DFT results

[a calculation of effective masses (r2SCAN on HSE06+D3's structure, without spin-orbit coupling)] CuGe2P3 in Cmc21: avg. mh* = 0.50 m0, DOS effective mass of electrons mde = 0.99 m0, minimum directional electron effective mass = 0.31 m0, largest principal value of the conduction-band effective mass tensor = 0.35 m0, CB to CB+1 separation ΔE at the CBM k-point = 0.03 eV, hole DOS mass = 0.63 m0 [lab value: CuGe2P3 (F-43m): hole mass 0.56 m_e (optical effective mass, p-type, Hall and infrared reflectivity)]
[r2SCAN+rVV10 with independent particles and r2SCAN+rVV10's gap] Li₂SiTe₃ in Cmc2₁: high-frequency dielectric constant ε∞ in the independent-particle approximation = 6.78, spread in the absorption edge across light polarizations = 0.27 eV